DFT results

formula & space group & system & theory & work function Φ [eV] & expt. \\
\hline
MgNbB4 & Pmma & (112) surface & r2SCAN & 4.3 & - \\
V4S7 & P-3 & (12-32) surface & r2SCAN & 5.5 & - \\
ScCo$_4$In(110) surface & No. 216 & - & r2SCAN & 4.2 & - \\
Ga(110) surface & No. 58 & - & PBEsol & 4.1 & Ga (Cmce): work function = 4.32 eV (polycrystal, photoelectric effect) \\